First-principles data

* Ga7AlSb8 in F-43m, neutral Ga vacancy, site 4a at 0 0 0, Ga-rich: r2SCAN+rVV10 unrelaxed formation energy 2.74 eV